compound  symmetry  theory  remark  result
K2 O12 P4 Zn1  Cc  r²SCAN  signs depend on the cell's orientation  electrooptic constant r33 -1.12 pm/V; electrooptic constant r13 0.71 pm/V; electrooptic constant r42 0.55 pm/V; electrooptic constant r21 0.31 pm/V; electrooptic constant r51 0.27 pm/V; electrooptic constant r53 -0.25 pm/V
Ag2 Se3 Si1  Cmc2₁  r2SCAN and r2SCAN+rVV10  signs depend on the cell's orientation  electrooptic constant r51 4.22 pm/V; electrooptic constant r13 3.55 pm/V; electrooptic constant r33 -3.22 pm/V; electrooptic constant r23 2.81 pm/V; electrooptic constant r42 2.07 pm/V
ordered Hg₀.₅Zn₀.₅S  Cm  r²SCAN  signs depend on the cell's orientation  electrooptic constant r42 8.88 pm/V; electrooptic constant r11 -7.98 pm/V; electrooptic constant r23 4.62 pm/V; electrooptic constant r62 4.46 pm/V; electrooptic constant r31 4.31 pm/V; electrooptic constant r21 3.41 pm/V
Ba6Nb2O11  P1  r²SCAN  signs depend on the cell's orientation  electrooptic constant r23 -0.38 pm/V; electrooptic constant r62 0.28 pm/V; electrooptic constant r43 0.27 pm/V; electrooptic constant r51 0.24 pm/V; electrooptic constant r11 0.20 pm/V; electrooptic constant r12 0.20 pm/V